Simulation summary

When a neutral Ir vacancy in Y2Ir3Ga (space group P63/mmc) (36-atom cell, from the pure elements) is calculated with BEEF-vdW (remark: doubtful: it includes the strain energy of another functional's geometry), the formation energy E_f is 2.22 eV.
We ran BEEF-vdW on a neutral vacant N site in V3N2 (space group No. 167) (40-atom cell, V-rich) (remark: doubtful: it includes the strain energy of another functional's geometry) and found that its formation energy E_f is -0.33 eV.
We ran HSE06 on a neutral Ti-on-Li antisite in Li2BaTiO4 (space group No. 121) (32-atom cell, from the pure elements) (remark: doubtful: it includes the strain energy of another functional's geometry) and found that its formation energy E_f is 2.82 eV.
We ran HSE06 on a neutral Ti-on-Zr antisite in a sheet of Zr2TiTe6 (27-atom cell, from the pure elements) (remark: doubtful: it includes the strain energy of another functional's geometry) and found that its formation energy E_f is 0.76 eV.
We ran BEEF-vdW on a neutral Cl vacancy in Ba3SiCl2 (space group Immm) (30-atom cell, from the pure elements) (remark: doubtful: it includes the strain energy of another functional's geometry) and found that its formation energy E_f is 4.48 eV.
We ran optB88-vdW on a neutral H interstitial in Ba2GaTe4 (space group No. 11) (28-atom cell, from the pure elements) (remark: doubtful: it includes the strain energy of another functional's geometry) and found that its formation energy E_f is 1.16 eV.
We ran MACE-MPA-0 (machine-learned potential) on a neutral vacant P site (6-fold site) in Sc3Ni4P4 (space group No. 12) (33-atom cell, from the pure elements) and found that its formation energy E_f is 2.97 eV.
When a neutral In-on-Mg antisite (site 3 of 5) in Mg12In3Ga (space group P4/mmm) (32-atom cell, from the pure elements) is calculated with PBEsol, the formation energy E_f is -0.05 eV.
We ran HSE06 on a neutral H interstitial in Mg3Ga (space group P-6m2) (48-atom cell, Mg-rich) (remark: doubtful: it includes the strain energy of another functional's geometry) and found that its formation energy E_f is 0.20 eV.
We ran PBEsol on a neutral vacant O site (4-fold site) in Sr2ScTiO6 (space group No. 12) (30-atom cell, from the pure elements) (remark: doubtful) and found that its formation energy E_f is -0.37 eV.
When a neutral vacant As site (next to 3 Co, 1 Pd and 4 Ti) in Ti3Co2Pd2As4 (space group No. 6) (33-atom cell, from the pure elements) is calculated with PET-OMat-S (machine-learned potential), the formation energy E_f is 3.36 eV.
We ran r2SCAN on a neutral O interstitial in Ca6Pt5Au (space group No. 71) (24-atom cell, from the pure elements) and found that its formation energy E_f is -2.91 eV.
When a neutral Sc-on-Se antisite (next to 1 Ca and 5 Sc) in CaScSe2 (space group No. 129) (32-atom cell, from the pure elements) is calculated with r2SCAN, the formation energy E_f is 6.93 eV.
When a neutral vacant Rh site (next to 2 Al and 10 Rh) in Rh7Al (space group No. 225) (32-atom cell, Al-rich) is calculated with mBEEF (remark: doubtful: it includes the strain energy of another functional's geometry), the formation energy E_f is 1.75 eV.
When a neutral vacant W site (site 1 of 4) in Ta2W4CN5 (space group No. 156) (48-atom cell, from the pure elements) is calculated with PET-MAD-S 1.6 (machine-learned potential), the formation energy E_f is -0.27 eV.
We ran PBEsol on a neutral Se interstitial in HgZnC4N4Se4 (space group No. 1) (28-atom cell, from the pure elements) and found that its formation energy E_f is 1.01 eV.
We ran r2SCAN+rVV10 on a neutral Cl interstitial in MnCl4 (space group No. 13) (30-atom cell, Cl-rich) and found that its formation energy E_f is 0.61 eV.
We ran HSE06 on a neutral vacant O site (site 3 of 3) in TlPO3 (space group No. 14) (40-atom cell, from the pure elements) and found that its formation energy E_f is 3.78 eV.
We ran PET-OMAD-S (machine-learned potential) on a neutral La-on-Au antisite in CaLaAuCu (space group No. 216) (32-atom cell, from the pure elements) and found that its formation energy E_f is 1.87 eV.
When a neutral Ir-on-La antisite in LaIrCoP2 (space group No. 119) (25-atom cell, from the pure elements) is calculated with r2SCAN+SOC (remark: doubtful: it includes the strain energy of another functional's geometry), the formation energy E_f is 4.19 eV.
When a neutral vacant F site (next to 2 Ca) in Cs4CaF5 (space group No. 87) (30-atom cell, from the pure elements) is calculated with r2SCAN, the formation energy E_f is 7.13 eV.
We ran optB88-vdW on a neutral vacant S site (site 1 of 2) in Pb3SnS2Se2 (space group No. 25) (32-atom cell, from the pure elements) (remark: doubtful: it includes the strain energy of another functional's geometry) and found that its formation energy E_f is 2.42 eV.
When a neutral Ca vacancy in Ca2Pt3AlGe4 (space group P-4m2) (30-atom cell, from the pure elements) is calculated with PBEsol (remark: doubtful), the formation energy E_f is 3.66 eV.
We ran HSE06 on a neutral vacant La site in La2Ni2Zn (space group No. 71) (30-atom cell, from the pure elements) (remark: doubtful: it includes the strain energy of another functional's geometry) and found that its formation energy E_f is 1.97 eV.
We ran r2SCAN+SOC on a neutral vacant N site (site 1 of 3) in Hf5ZrN5 (space group No. 12) (33-atom cell, from the pure elements) (remark: doubtful: it includes the strain energy of another functional's geometry) and found that its formation energy E_f is 3.68 eV.
When a neutral Pt-on-Ti antisite (15-fold site) in Ti5Pt3 (space group No. 193) (32-atom cell, Ti-rich) is calculated with r2SCAN+SOC (remark: doubtful: it includes the strain energy of another functional's geometry), the formation energy E_f is 2.45 eV.
We ran MS-PBEl on a neutral Hf-on-Al antisite in Hf4AlGe7 (space group No. 5) (48-atom cell, from the pure elements) (remark: doubtful: it includes the strain energy of another functional's geometry) and found that its formation energy E_f is 1.31 eV.
We ran r2SCAN+D3(BJ)-ATM on a neutral F interstitial in BiSF (space group No. 62) (24-atom cell, from the pure elements) and found that its formation energy E_f is -0.52 eV.
When a neutral Ge-on-Ca antisite (8-fold site) in Ca4Ag3Ge (space group R-3m) (32-atom cell, from the pure elements) is calculated with LDA (remark: doubtful: it includes the strain energy of another functional's geometry), the formation energy E_f is 1.50 eV.
When a neutral vacant Ti site (next to 12 Al) in Ti3CoAl8 (space group No. 10) (24-atom cell, from the pure elements) is calculated with r2SCAN, the formation energy E_f is 2.35 eV.
When a neutral vacant Se site (site 2 of 6) in In2Ga2Se3Te (space group No. 6) (32-atom cell, from the pure elements) is calculated with r2SCAN+rVV10, the formation energy E_f is 2.64 eV.
When a neutral H interstitial in Hf2ZrPd9 (space group No. 123) (24-atom cell, from the pure elements) is calculated with PBEsol, the formation energy E_f is 0.56 eV.